Calculated properties

DFT-r2SCAN predicts that an In atom (with a share of the trapped electrons; neighbours O at 2.23, 2.43, 2.44 and 2.44 Å; nearest metal Ga at 3.04 Å; 2.01 Å from the defect) at an O vacancy holding one H (charge -1; as H on metal; the missing O was bonded to 1 In and 2 Ga; nearest metals Ga at 1.9 Å, In at 2.0 Å, Ga at 2.4 Å, Ga at 3.4 Å and Ga at 3.6 Å) in amorphous ternary oxide containing indium and gallium in a mole ratio of 1 to 5 (remark: such values missed their lab check, which had only other elements; a learned potential made the glass; metals trap two of the electrons, and in HSE06 such forms are almost never as stable as charge +1) has a quadrupole coupling constant C_Q of ¹¹⁵In of -301 MHz and an EFG tensor asymmetry of 0.48.
HSE06 on r2SCAN geometries gives an In atom (bonded to 6 O; 3.98 Å from the defect) at an O vacancy (charge +2; the missing O was bonded to 2 In and 2 Zn; nearest metals In at 2.2 Å, In at 2.4 Å, Zn at 2.7 Å, Zn at 2.9 Å and Zn at 3.1 Å) in a-InGaZnO4 cooled at a rate of 270 × 10¹² K/s (remark: such values missed their lab check, which had only other elements; a learned potential made the glass; the sign means little, as η is near 1) a quadrupole coupling constant C_Q of ¹¹⁵In of -277 MHz.
HSE06 on r2SCAN geometries predicts that an In atom (bonded to 4 O; to 5 O without the defect; 2.33 Å from the defect) at an O vacancy (charge 0; the missing O was bonded to 2 In and 1 Zn; nearest metals In at 1.6 Å, In at 2.3 Å, Ga at 2.8 Å, Zn at 2.9 Å and Ga at 3.4 Å) in amorphous oxide with a metal composition of In:Ga:Zn = 3:2:1 (remark: such values missed their lab check, which had only other elements; a learned potential made the glass) has a quadrupole coupling constant C_Q of ¹¹⁵In of -233 MHz.
HSE06 on r2SCAN geometries gives an In atom (bonded to 6 O; 3.74 Å from the defect) at an O vacancy holding two H (charge +2; as one H on metal and a hydroxyl; the missing O was bonded to 1 In and 2 Ga; nearest metals Ga at 1.7 Å, Ga at 2.2 Å, In at 2.4 Å, In at 3.2 Å and Ga at 3.4 Å) in amorphous ternary oxide containing indium and gallium in a mole ratio of 3 to 1 (remark: such values missed their lab check, which had only other elements; a learned potential made the glass; includes a lasting rearrangement of the glass) a quadrupole coupling constant C_Q of ¹¹⁵In of -241 MHz.
HSE06 on r2SCAN geometries predicts that an In atom (bonded to 6 O; 3.97 Å from the defect) at an O vacancy holding one H (charge +1; as H on metal; the missing O was bonded to 2 In and 1 Ga; nearest metals In at 1.8 Å, In at 2.0 Å, Ga at 2.8 Å, In at 3.6 Å and Ga at 3.7 Å) in amorphous ternary oxide containing indium and gallium in a mole ratio of 1 to 1 (remark: such values missed their lab check, which had only other elements; a learned potential made the glass; includes a lasting rearrangement of the glass) has a quadrupole coupling constant C_Q of ¹¹⁵In of 250 MHz.
HSE06 on r2SCAN geometries gives an In atom (bonded to 5 O at 2.04 to 2.28 Å) in amorphous oxide with a metal composition of In:Ga:Zn = 2:1:3 (defect-free, quenched sample 1) (remark: such values missed their lab check, which had only other elements; a learned potential made the glass) a quadrupole coupling constant C_Q of ¹¹⁵In of -206 MHz.
LAK on r2SCAN geometries gives an In atom (bonded to 5 O; to 6 O without the defect; 2.55 Å from the defect) at interstitial H (charge -1; as a hydroxyl; nearest metals Ga at 2.4 Å, In at 2.6 Å, In at 2.6 Å, In at 2.6 Å and In at 2.9 Å) in amorphous oxide with a metal composition of In:Ga:Zn = 2:2:1 (remark: such values missed their lab check, which had only other elements; a learned potential made the glass; it may ionize in a larger cell; metals trap two of the electrons, and in HSE06 such forms are almost never as stable as charge +1) a quadrupole coupling constant C_Q of ¹¹⁵In of 139 MHz.
DFT-r2SCAN gives an In atom (bonded to 5 O at 2.04 to 2.36 Å) in amorphous oxide with a metal composition of In:Ga:Zn = 2:1:2 (defect-free, quenched sample 3) (remark: such values missed their lab check, which had only other elements; a learned potential made the glass) a quadrupole coupling constant C_Q of ¹¹⁵In of -193 MHz and an EFG tensor asymmetry of 0.47.
HSE06 on r2SCAN geometries gives an In atom (bonded to 6 O; 2.46 Å from the defect) at interstitial H (charge +1; as a hydroxyl; nearest metals In at 2.5 Å, Zn at 2.5 Å, Zn at 2.5 Å, Ga at 2.9 Å and In at 3.2 Å) in amorphous oxide with a metal composition of In:Ga:Zn = 1:1:2 (remark: such values missed their lab check, which had only other elements; a learned potential made the glass) a quadrupole coupling constant C_Q of ¹¹⁵In of 271 MHz.
LAK on r2SCAN geometries gives an In atom (with a share of the trapped electrons; neighbours O at 2.06, 2.24 and 2.25 Å; nearest metal In at 2.89 Å; 4.09 Å from the defect) at interstitial H (charge -1; as a hydroxyl; nearest metals Zn at 2.3 Å, Zn at 2.5 Å, In at 2.5 Å, In at 2.8 Å and Ga at 3.0 Å) in amorphous oxide with a metal composition of In:Ga:Zn = 3:1:1 (remark: such values missed their lab check, which had only other elements; a learned potential made the glass; metals trap two of the electrons, and in HSE06 such forms are almost never as stable as charge +1; includes a lasting rearrangement of the glass) a quadrupole coupling constant C_Q of ¹¹⁵In of -463 MHz and an EFG tensor asymmetry of 0.44.
DFT-r2SCAN gives an In atom (bonded to 6 O; 3.98 Å from the defect) at an O vacancy (charge +2; the missing O was bonded to 4 In; nearest metals In at 2.1 Å, In at 2.2 Å, In at 2.4 Å, In at 2.8 Å and In at 3.6 Å) in amorphous ternary oxide containing indium and zinc in a mole ratio of 5 to 1 (remark: such values missed their lab check, which had only other elements; a learned potential made the glass) a quadrupole coupling constant C_Q of ¹¹⁵In of -326 MHz and an EFG tensor asymmetry of 0.22.
LAK on r2SCAN geometries gives an In atom (bonded to 5 O; 3.91 Å from the defect) at an O vacancy (charge 0; the missing O was bonded to 3 Ga; nearest metals Ga at 1.6 Å, Ga at 1.8 Å, Ga at 2.4 Å, Zn at 2.7 Å and Ga at 3.5 Å) in amorphous In-Ga-Zn oxide (In:Ga:Zn = 1:2:1) (remark: such values missed their lab check, which had only other elements; a learned potential made the glass) a quadrupole coupling constant C_Q of ¹¹⁵In of 117 MHz.
HSE06 on r2SCAN geometries gives an In atom (bonded to 5 O; 2.88 Å from the defect) at an O vacancy holding two H (charge +2; as one H on metal and a hydroxyl; the missing O was bonded to 2 In, 1 Ga and 1 Zn; nearest metals Ga at 1.8 Å, In at 2.2 Å, Zn at 2.5 Å, In at 2.5 Å and In at 3.6 Å) in amorphous oxide with a metal composition of In:Ga:Zn = 2:3:1 (remark: such values missed their lab check, which had only other elements; a learned potential made the glass; the sign means little, as η is near 1) a quadrupole coupling constant C_Q of ¹¹⁵In of -80 MHz.
HSE06 on r2SCAN geometries gives an In atom (bonded to 5 O at 2.03 to 2.30 Å) in amorphous In-Ga-Zn oxide (In:Ga:Zn = 3:1:2) (defect-free, quenched sample 5) (remark: such values missed their lab check, which had only other elements; a learned potential made the glass) a quadrupole coupling constant C_Q of ¹¹⁵In of 151 MHz.
HSE06 on r2SCAN geometries gives an In atom (with a share of the trapped electrons; neighbours O at 2.16, 2.17 and 2.17 Å; nearest metal In at 2.93 Å; 3.91 Å from the defect) at interstitial H (charge -1; as a hydroxyl; nearest metals Zn at 2.5 Å, Zn at 2.5 Å, Zn at 2.6 Å, In at 2.6 Å and In at 2.6 Å) in amorphous ternary oxide containing indium and zinc in a mole ratio of 1 to 1 (remark: such values missed their lab check, which had only other elements; a learned potential made the glass; metals trap two of the electrons, and in HSE06 such forms are almost never as stable as charge +1) a quadrupole coupling constant C_Q of ¹¹⁵In of -361 MHz and an EFG tensor asymmetry of 0.21.
LAK on r2SCAN geometries gives an In atom (bonded to 6 O; 3.80 Å from the defect) at an O vacancy holding one H (charge -1; as H on metal; the missing O was bonded to 1 In, 1 Ga and 1 Zn; nearest metals In at 1.7 Å, In at 2.0 Å, In at 2.3 Å, Zn at 2.3 Å and Zn at 3.7 Å) in amorphous In-Ga-Zn oxide (In:Ga:Zn = 5:1:6) (remark: such values missed their lab check, which had only other elements; a learned potential made the glass; the structure isn't a minimum in HSE06; metals trap two of the electrons, and in HSE06 such forms are almost never as stable as charge +1; the sign means little, as η is near 1) a quadrupole coupling constant C_Q of ¹¹⁵In of 116 MHz.